First-principles data

r²SCAN predicts that Mg2ZnMoN4 [I-42m] has a 298 K rms displacement ⟨u_c²⟩^(1/2) of magnesium atoms of 0.076 Å, a root-mean-square displacement of magnesium perpendicular to the c axis at 298 K of 0.075 Å, a 298 K rms displacement ⟨u_c²⟩^(1/2) of zinc atoms of 0.086 Å, a root-mean-square displacement of zinc perpendicular to the c axis at 298 K of 0.078 Å, a 298 K rms displacement ⟨u_c²⟩^(1/2) of molybdenum atoms of 0.058 Å and a root-mean-square displacement of molybdenum perpendicular to the c axis at 298 K of 0.057 Å.